a-Al2O3 with a surface OH coverage of 7.2 per nm², B2H6 adsorbed, 1.11 nm² cell
functional: r2SCAN+rVV10
remark: not checked against measurements; includes a surface proton's move; one patch of a glass that a learned potential made; the slab has a lower form
molecular ΔE_ads (negative for binding): -0.53 eV

the aqueous conversion of [Sb(H2PO4)(OH)2(H2O)2] (square pyramidal, singlet, ligand bound by 1 phosphoryl O, protonated at phosphoryl O ×2) to [Sb(H2PO4)(OH)2(H2O)] (seesaw, singlet, ligand bound by 1 phosphoryl O, protonated at phosphoryl O ×2), balanced by liquid water; ligand, in any protonation state: phosphate
functional: ωB97M-V/SMD//B3LYP-D4 with 12 explicit outer waters and a learned potential's vibrations
remark: not checked against measurements; unsure by about 10 kJ/mol
standard Gibbs energy change (ΔG°, 25 °C): 0.0 kJ mol⁻¹

the aqueous cleavage of the Si-Ge bond of Si(GeH3)3-GeH3 (a cluster model of SiGe) by OH⁻, 3 further explicit waters, etchant at 1 mol/L, an alternative to the lowest path found, direct path with no adduct
functional: LC-ωPBE-D3(BJ)/SMD//B3LYP-D4
remark: this method missed its lab check; ωB97M-V's barriers for Ge and SiGe are far above those from measured etch rates
Δ‡G at 25 °C (greatest increase from the reactants or any preceding local minimum): 76.6 kJ mol⁻¹

free-standing (010) slab of antipolar orthorhombic (Pbca) Hf0.5Zr0.5O2 with 6 cation layers, indexed on a 10.0 × 5.2 × 5.1 Å cell, Hf and Zr in alternate planes, with 2 H2O taken up on each face per 51 Å² cell
functional: r2SCAN+rVV10
remark: not checked against measurements; sensitive to the arrangement of H; the k-mesh can miss a band edge
ionisation energy I measured to the upper of the slab's two vacuum levels: 7.13 eV
E_vac − E_VBM at the surface with the lower E_vac: 6.88 eV
electron affinity E_ea of the termination with the higher vacuum energy: 2.85 eV
E_vac − E_CBM on the side where the vacuum level is lower: 2.59 eV
theoretical E_g (counting any surface states): 4.3 eV

baddeleyite (O2Zr), O-site Se, on the 4e site with 3 Zr + 1 O neighbours at a mean 2.21 Å
functional: r2SCAN with HSE06 band edges
remark: an unsure finite-size correction; the host's gap may be too narrow
(6+/4+) charge transition level above the VBM: 0.86 eV
(6+/4+) charge transition level below the CBM: 4.34 eV
(4+/2+) charge transition level above the VBM: 1.64 eV
(4+/2+) charge transition level below the CBM: 3.57 eV

Ga and Lu co-doped wurtzite AlN (8.33% and 8.33% of cation sites, respectively), stress-free, one quasi-random Al40Ga4Lu4N48 cell, single domain
functional: r2SCAN+rVV10
remark: not checked against measurements
C11: 363 GPa
C12: 140 GPa
C13: 115 GPa
C33: 339 GPa
C44: 107 GPa

quartz (O2Si) [P3_221], B–vacancy complex (B_Si–Vac_O), net spin 1 μB at charge 0 and 0 μB at charge -1
functional: r2SCAN + one-dimensional multiphonon theory with HSE06 coupling
remark: the pair isn't bound at some charges; one vibration describes it poorly; near or past the s-wave limit, so it only shows fast capture; depends on where the coupling is taken; such values missed their lab check badly, and real capture can be far faster
σ_n(T = 300 K) for direct multiphonon capture of an electron at a defect of charge 0: 1.7e-13 cm²

non-crystalline In-Ga oxide of metal composition In:Ga = 1:5, Ga atom (bonded to 5 O at 1.84 to 2.28 Å), defect-free, quenched sample 2
functional: HSE06 on r2SCAN geometries
remark: such values missed their lab check; a learned potential made the glass
⁷¹Ga NMR quadrupolar coupling parameter C_Q: 20.1 MHz